Computed values

When rhombohedral InAlS₃ [R3c, #161] is calculated with DFT-PBEsol, the formation energy is -0.83 eV atom⁻¹.

When monoclinic InGa₅S₈ [P2/m, #10] is calculated with DFT (LDA) (remark: doubtful: it includes the strain energy of another functional's geometry), the formation energy is -0.70 eV atom⁻¹.

When tetragonal Nb₂Se [P4/nmm, #129] is calculated with DFT (r2SCAN) (remark: doubtful: it includes the strain energy of another functional's geometry), the formation energy is -0.62 eV atom⁻¹.

We ran SCAN+rVV10 on orthorhombic Rb₃TaSe₂Po₂ [Fmm2, #42] (remark: doubtful: it includes the strain energy of another functional's geometry) and found that its formation energy is -0.90 eV atom⁻¹.

In the lab, HgO (P3221) shows a formation enthalpy of -0.464 eV/atom (hexagonal, 298 K). We ran MACE-MPA-0 (machine-learned potential) on HgO [P3221] (remark: doubtful: it includes the strain energy of another functional's geometry) and found that its formation energy is -0.38 eV atom⁻¹.

When triclinic BiTe₂Br₄ [P1̄, #2] is calculated with DFT (LDA) (remark: doubtful: it includes the strain energy of another functional's geometry), the formation energy is -0.65 eV atom⁻¹.

When La4Ti2N4Te3S [Amm2] is calculated with SevenNet-l3i5 (machine-learned potential), the formation energy is -1.60 eV atom⁻¹.

We ran r²SCAN+D3(BJ) on monoclinic Hf₄SeS₃Te₄ [Cm, #8] and found that its formation energy is -1.38 eV atom⁻¹.